Co2PdAl3 in P-3m1 was studied in LDA (VWN) (remark: doubtful: it includes the strain energy of another functional's geometry), where its energy of mixing from PdAl and CoAl in the Pm-3m structure equals 78.75 meV/atom.